amorphous phase of In-Ga-Zn-O with 1:3:2 cation stoichiometry, Zn atom (bonded to 4 O; 2.44 Å from the defect) at interstitial H (charge +1; as a hydroxyl; nearest metals Ga at 2.3 Å, Zn at 2.4 Å, Zn at 2.4 Å, Ga at 2.7 Å and Zn at 2.7 Å) by HSE06 on r²SCAN geometries (remark: such values missed their lab check; a learned potential made the glass) -> ⁶⁷Zn NMR quadrupolar coupling parameter C_Q -25.7 MHz
orthorhombic nickel monosilicide (No. 62), defect pair of interstitial hydrogen and off-center carbon substituting for nickel, MnP structure type, 96-site supercell model, r = 2.71 Å, 1 common host neighbor, C next to 4 Si and 1 Ni, H next to 3 Ni and 2 Si by DFT-r2SCAN -> d_min(H-Ni) 1.67 Å
Nb on W's site beside O on Se's site in free-standing monolayer 2H-WSe2 by r²SCAN+rVV10 -> most stable charge state for E_F at midgap -1 e
polar o-ZrO2 co-doped on the cation sublattice with Sr (3.12%) and Nb (6.25%), fully relaxed, one Zr29Nb2SrO64 SQS, uniform shift-across (SA) switching path through Pbcm, O passing through the cation planes by DFT (LDA) (remark: the same calculation in r2SCAN+rVV10 missed its lab check; real films switch at far lower fields) -> intrinsic coercive field from max. dE/dP along the path, forward switching 15.1 MV/cm, ideal coercive field from the steepest point of the switching energy profile, backward 15.4 MV/cm
aqueous GeH2(OH)-SeGeH3 + HCl reaction (Ge–Se cleavage, GeSe cluster model), direct mechanism without adduct formation, not the lowest-energy route found, 3 extra explicit waters, 1 mol L⁻¹ pre-associated etchant by ωB97M-V/C-PCM//B3LYP-D4 (remark: this method missed its lab check; the vibrations don't confirm a saddle) -> Gibbs energy of activation at 25 °C taken as the largest increase from the reactants or any preceding minimum 67.4 kJ/mol
rocksalt magnesium oxide, pair made of a substitutional Na impurity at the Mg site and a substitutional Li impurity at the Mg site, charge 0, spin 1, about C2v symmetry, nucleus: Mg with 6 O at 2.02 to 2.14 Å, 2.14 Å from the atom with the most spin, mean of 2 alike by PBEsol on HSE06 geometries (remark: HSE06, which gave the structure, may spread the hole too far; the isotropic part lacks core polarization) -> isotropic HFCC of magnesium-25 1.41 MHz, anisotropic ²⁵Mg hyperfine coupling constant b (A∥ = a + 2b) -0.22 MHz
α-cristobalite SiO2(101) with 4.9 single silanols per nm², etch step (*O)SiF3 + HCl(g) + NH3(g) → *OH + NH3(g) + SiClF3(g) (HCl breaking the last Si-O back bond, with NH3 as the proton's relay; once the site has reacted with 2 HF), 1.63 nm² cell by RPBE//r²SCAN+rVV10 (remark: not checked against measurements) -> ΣE(isolated products) − ΣE(isolated reactants) 0.17 eV, reaction energy from separated reactants to separated products at the most favorable site found -0.05 eV, reaction energy ΔE_r (free reactants to adsorbed products, desorption excluded) 0.02 eV
amorphous indium-gallium oxide (1:1 In:Ga), Ga atom (bonded to 5 O; 3.89 Å from the defect) at an O vacancy holding one H (charge +1; as H on metal; the missing O was bonded to 2 In and 2 Ga; nearest metals Ga at 1.6 Å, In at 2.2 Å, In at 2.3 Å, Ga at 2.6 Å and Ga at 3.6 Å) by DFT-r2SCAN (remark: not checked against measurements; a learned potential made the glass; without the cell's charged background, about 0.2 eV higher per unit of positive charge; with the core hole its sign may differ) -> initial-state Ga 1s core-level binding energy shift relative to the Ga average in the defect-free film 0.30 eV, Ga 1s binding energy shift in the initial-state approximation, relative to the same atom without the defect 0.04 eV
F-covered Si(110) with one adatom bound to each topmost Si, etch step (*Si)(*SiF)SiF2 + F2(g) → (*Si)SiF3 + *SiF2 (F2 breaking the Si-Si chain bond; once the site has reacted with 1 F2), 1.25 nm² slab model by HSE06-D3(BJ)//r²SCAN+rVV10 (remark: its k-points omit Γ, so the gap may be too wide) -> calculated E_g of the thin slab before reaction, surface states included 2.45 eV, position of the slab's highest filled level prior to reaction, with the vacuum level set to zero -7.44 eV, lowest unoccupied orbital energy of the initial slab on the absolute vacuum scale -4.99 eV, calculated band gap of the thin slab at the transition state, including surface states 1.62 eV
[ReO3(C2H4NO2)(H2O)] (solvent: water), distorted octahedral, singlet, ligand bound by 1 amine N and 1 carboxyl O; ligand, in any protonation state: glycinate by B3LYP-D4/C-PCM with no outer waters -> highest harmonic frequency 3808 cm^-1
B on Si's site near the interface of SiO2 on Si0.75Ge0.25(001) strained to Si, at a depth of 1.1 Å in amorphous SiO2 from interface 1, 4-fold coordinated by O by DFT-HSE06 (remark: one site in one model; shallow levels aren't counted) -> lowest-energy charge state over the entire Si0.75Ge0.25 bandgap -1 e
(1-102)-oriented α-Al2O3 with a hydroxylated surface (4.1 terminal and 4.1 bridging OH sites/nm²), gain peak (mostly the umbrella of CH3 bonded to Si) in the infrared difference spectrum (after less before, reacting groups only, field normal to the surface, 20 cm-1 line width) of the step O-H* + SiMe3(NMe2) → O-SiMe3* + HNMe2, A_cell = 1.2 nm² by r²SCAN+rVV10 (remark: not checked against measurements; the product may have lower forms) -> IR intensity gained per cell (single-line equivalent at equal height) 18 km/mol
gas-phase reaction ZrHF3 + H2 → ZrH2F2 + HF by collision-limit rate theory on PW6B95-D3(BJ)//ωB97X-D3(BJ) (remark: the same calculation in ωB97M-V missed its lab check on rates; no saddle was found, and the real rate may be far lower) -> base-10 logarithm of an upper limit to the limiting high-pressure rate constant k_∞ in cm³ molecule⁻¹ s⁻¹ at 100 °C -39.2, base-10 logarithm of an upper limit to the limiting high-pressure rate constant k_∞ in cm³ molecule⁻¹ s⁻¹ at 200 °C -32.5, base-10 logarithm of an upper limit to the limiting high-pressure rate constant k_∞ in cm³ molecule⁻¹ s⁻¹ at 300 °C -28.2, base-10 logarithm of an upper limit to the limiting high-pressure rate constant k_∞ in cm³ molecule⁻¹ s⁻¹ at 400 °C -25.2
antimony-doped 2H-WSe2 (P63/mmc) at a doping level of 3.2×10²⁰ atoms/cm³ (1% Se-site substitution), layered bulk, periodic dopants (q = 0), undoped r2SCAN+rVV10 cell, w/o SOC by r²SCAN on r²SCAN+rVV10 geometries (remark: the same calculation in HSE06 missed its lab check) -> rigid-band optical mass of the undoped host at the same hole density 0.855 m_0, unscreened plasma frequency ħω_p (rigid-band model of the undoped host, same hole density) 0.721 eV
hexagonal niobium diboride (No. 191), interstitial In diffusion by DFT-r2SCAN (remark: not checked against measurements; the ideal crystal is unstable in this method) -> E_m in the (001) plane 2.56 eV, upper limit on the migration energy for diffusion in all three dimensions 4.76 eV, transition-state solution energy of In, highest saddle, vs. elemental bulk In 14.67 eV, ΔE (true interstitial − most stable form, on a host atom's site) 1.91 eV, activation energy for migration as a true interstitial, with no stop on a host atom's site 2.85 eV
amorphous gallium-zinc oxide (1:1 Ga:Zn), O atom (bonded to 1 Ga and 2 Zn; 2.72 Å from the defect) at interstitial H (charge +1; as a hydroxyl; nearest metals Zn at 2.5 Å, Ga at 2.5 Å, Ga at 2.5 Å, Ga at 2.6 Å and Zn at 2.8 Å) by DFT-r2SCAN (remark: not checked against measurements; a learned potential made the glass; includes a lasting rearrangement of the glass; without the cell's charged background, about 0.2 eV higher per unit of positive charge; with the core hole its sign may differ) -> initial-state O 1s core-level binding energy shift relative to the O average in the defect-free film -0.52 eV, O 1s binding energy shift in the initial-state approximation, relative to the same atom without the defect -0.24 eV
amorphous HfO2 sandwiched between Ti3AlC(001) electrodes, O atom (bonded to 1 Ti at 1.95 Å and 3 Hf at 2.03 to 2.70 Å; 2.8 Å from the defect's centre; 1.9 Å into the amorphous HfO2 from the electrode's outer plane) at interstitial N (0.3 Å outside the electrode's outer plane) in a stack by r²SCAN ΔSCF (remark: atoms' shifts narrowly missed their lab check; one small model of the interface; the stack's own moments are left out; the shift's zero is unsure by a few tenths of an eV) -> O 1s XPS chemical shift from the mean binding energy 3–5.5 Å from the metal electrode in defect-free amorphous HfO2 -0.23 eV
amorphous phase of In-Ga-Zn-O with 3:1:1 cation stoichiometry, H atom (neighbours Zn at 1.61 Å (which has 3 O), In at 1.86 Å (4 O); nearest O at 2.13 and 2.73 Å) at interstitial H (charge -1; as H on metal; nearest metals Zn at 1.6 Å, In at 1.9 Å, In at 3.0 Å, In at 3.4 Å and In at 3.5 Å) by LAK on r²SCAN geometries (remark: such values missed their lab check, which had only other elements; a learned potential made the glass; usually not the lowest form at this charge) -> ²H quadrupole coupling constant C_Q 0.074 MHz, EFG asymmetry parameter η 0.37
amorphous Ru50Zr50 with one added Ag atom, geometry-optimized from the largest cavities, site average by DFT-r2SCAN (remark: not checked against measurements; a learned potential made the glass) -> heat of solution relative to bulk Ag 0.53 eV, transition-state solution energy for the easiest hop, relative to bulk silver 1.63 eV
a shorted capacitor of wurtzite ZnO (0001) between Hf(0001) electrodes, 8 cation planes thick, hcp Hf strained to fit the film, single domain, at the interface that the polarization points toward by r²SCAN+rVV10 (remark: not checked against measurements; an interface reacted; the film reconstructed here) -> distance between the film's outermost cation plane and the first electrode plane 3.13 Å, out-of-plane buckling of the electrode's atomic layer adjacent to the film 0.00 Å, σ_Bader (electrode half next to the interface) 12.18 e/nm², mean Bader charge on the outermost oxygen atoms of the film -1.36 e, furthest extent of the film's oxygen beyond its last cation layer towards the electrode 2.01 Å
zincblende gallium arsenide, pair made of an As vacancy and a substitutional Si impurity at the As site, net spin moment: 1 μB for charge -1, 0 μB for charge -2, metastable defect configuration for charge -1 by HISS (remark: one charge is never the lowest (negative U); the pair isn't bound at some charges; one vibration describes it poorly; such barriers missed their lab check, and real ones can be far lower) -> classical activation energy for electron capture at charge -1, from the CC diagram 0.02 eV, Marcus-theory energy barrier to electron capture, initial charge -1 0.02 eV, Marcus activation energy for hole capture by the defect in charge state -2 0.16 eV
cubic yttrium oxide (No. 206), pair made of an O vacancy and a substitutional N impurity at the O site, charge +2, spin 1/2, about C1 symmetry, nucleus: O with 4 Y at 2.21 to 2.34 Å, 3.28 Å from the atom with the most spin by DFT-HSE06 -> ¹⁷O A-tensor eigenvalue of smallest magnitude -0.15 MHz, intermediate-magnitude principal value of the ¹⁷O hyperfine tensor -0.25 MHz, oxygen-17 hyperfine interaction tensor eigenvalue farthest from zero -6.25 MHz, core spin-polarisation contribution to A_iso(¹⁷O) 1.56 MHz
monoclinic BiSbTe3 (No. 10), substitutional Ba impurity at the Sb site, ordered structure, atoms exchanged with the bulk elements by DFT-HSE06 (remark: an unsure finite-size correction; not checked against measurements) -> formation energy with the Fermi level at midgap -3.10 eV, stable charge state q at midgap E_F -1 e, formation energy (charge -1, Fermi level at VBM) -2.78 eV
stibnite antimony trisulfide, substitutional In impurity at the Sb site, Wyckoff 4c, CN = 5 (S), d_avg = 2.70 Å by r²SCAN+rVV10 with HSE06 band edges -> 0–0 transition energy for hole capture starting from charge state -2 1.37 eV, relaxation energy E_rel (hole capture, initial charge -2) 0.41 eV, mean phonon energy E_ph for capture of a hole by the -2 charge state 20 meV, lower-bound Huang-Rhys factor for capture of a hole by the defect with charge -2 20.5, classical energy barrier for hole capture by multiphonon emission at charge -2 0.57 eV, PL band width W(300 K) for hole capture by the -2 state 0.35 eV